First-principles data

Within r²SCAN, Fe4Co8GaSi3 (space group R-3m) is found to have a magnetic moment per atom of 1.44 Bohr magnetons per atom. Within G₀W₀@r2SCAN (with r2SCAN's spin-orbit coupling added), ZnWO4 (space group P2/c) is found to have a calculated Eg^dir (G0W0+SOC) of 4.56 eV and a calculated minimum direct gap minus fundamental gap from G0W0 with spin-orbit coupling of 0.00 eV. Nb2ReB2 (211) (space group P4/mbm) was studied in r²SCAN, where its surface energy per unit area equals 3.24 J m⁻². Within r²SCAN, Cu3Au5 (space group P4/mmm) is found to have a formation enthalpy of -0.05 eV/atom. spinel Y2CdSe4 (space group Fd-3m) was studied in the study of doping limits (r2SCAN, against HSE06's band edges), where its EC − EF at the n-type doping limit equals -0.80 eV and its p-type pinning level E_pin − E_VBM equals 0.24 eV. Pd5InSe2 (space group I4/mmm) was studied in r²SCAN, where its atomic volume equals 18.9 Å³/atom. Within r2SCAN+rVV10, RbRh2Sb2 (space group I4/mmm) is found to have a shear modulus of 27 GPa and an E-modulus of 67 GPa. Within r2SCANh, La7Cu16NiO32 (space group P1) (remark: the magnetic order is undecided) is found to have a largest atom-resolved magnetic moment of 1.65 Bohr magnetons, a saturation magnetic polarisation Js of 0.09 T and a ferromagnetic stabilization energy relative to the lowest competing magnetic order of -9 meV per magnetic atom. PdTeSe (space group P-3m1) was studied in optB86b-vdW, where its formation enthalpy equals -0.30 eV/atom. Within r²SCAN, AgVOF4 (space group P21/c) is found to have an atomic volume of 13.0 Å³/atom. Within r2SCAN+U, CuV2O6 (space group P-1) is found to have a formation enthalpy of -2.00 eV/atom. Within HSE06, as a correction to r2SCAN+rVV10, Cu2ZnSiTeS3 (20-1) (space group P1) is found to have a HSE06-calculated ionization energy (IE) of 6.00 eV and a HSE06 electron affinity of 3.57 eV.